free-standing (211) slab of antipolar orthorhombic (Pbca) Hf₀.₅Zr₀.₅O₂ with 5 cation layers, (hkl) in the 10.0 × 5.2 × 5.1 Å cell setting, Hf/Zr ordered in alternate planes, in-plane ε_xx = ε_yy = +1.5%, no adsorbates
functional: r2SCAN on r2SCAN+rVV10 geometries
remark: not checked against measurements
ΔE_bulk of the parent crystal at the same strain vs. the strain-free m-phase (P21/c): 54.1 meV per cation